AgLi2AsS4 in I-42m; r²SCAN; formation energy per atom: -0.71 eV/atom
Ti3V3C5N in #123; r2SCAN+D3(BJ); formation energy per atom: -0.94 eV/atom
Mg2Cd2TeS3 in #8; GGA-PBEsol; formation energy per atom: -0.90 eV/atom
Cd4S2SeTe in #160; vdW-DF3-opt2; formation energy per atom: -0.55 eV/atom
YSc2In3S6 in C2/m; GGA-PBEsol; formation energy per atom: -1.38 eV/atom
RhPTe in #198; LAK (remark: doubtful: it includes the strain energy of another functional's geometry); formation energy per atom: -0.47 eV/atom
Hf3S2Se3Te in #8; LDA (remark: doubtful: it includes the strain energy of another functional's geometry); formation energy per atom: -1.24 eV/atom
HfCo2Ga in Fm-3m; HSE (remark: doubtful); formation energy per atom: -0.50 eV/atom
BaLuO6I in #149; r2SCAN+D4; formation energy per atom: -2.16 eV/atom
Zn2GeSiSb3As in #1; HSE; formation energy per atom: -0.09 eV/atom
Li12Sb3As in Pm-3m; PET-OMat-S+D3(BJ) (machine-learned potential); formation energy per atom: -0.72 eV/atom
AgAlSnTe3S in #1; LDA (remark: doubtful: it includes the strain energy of another functional's geometry); formation energy per atom: -0.28 eV/atom